## gaseous Hf(OtBu)2, name: bis(tert-butoxo)hafnium
ωB97M-V without VV10//ωB97X-D3(BJ) results
remark: not checked against measurements
mean static electronic polarizability: 27.1 Å³

## gaseous TeCl(OEt), name: chloro(ethoxo)tellurium
ωB97M-V without VV10//ωB97X-D3(BJ) results
remark: not checked against measurements
mean static electronic polarizability: 12.6 Å³

## gaseous TaO(NH2), name: amidooxotantalum
ωB97M-V without VV10//ωB97X-D3(BJ) results
remark: not checked against measurements; spin-contaminated
mean static electronic polarizability: 11.8 Å³

## gaseous InHFCl, name: chlorofluorohydridoindium
ωB97M-V without VV10//ωB97X-D3(BJ) results
remark: not checked against measurements
mean static electronic polarizability: 7.14 Å³

## gaseous TiI3, name: titanium triiodide
ωB97M-V without VV10//ωB97X-D3(BJ) results
remark: not checked against measurements
mean static electronic polarizability: 21.6 Å³

## gaseous SiEt(NMe2)2, name: bis(dimethylamido)(ethyl)silicon
ωB97M-V without VV10//ωB97X-D3(BJ) results
remark: not checked against measurements
mean static electronic polarizability: 19.1 Å³

## gaseous ZrHCl, name: chlorohydridozirconium
ωB97M-V without VV10//ωB97X-D3(BJ) results
remark: not checked against measurements
mean static electronic polarizability: 13.4 Å³

## gaseous Ca(allyl), name: (allyl)calcium
ωB97M-V without VV10//ωB97X-D3(BJ) results
remark: not checked against measurements
mean static electronic polarizability: 23.8 Å³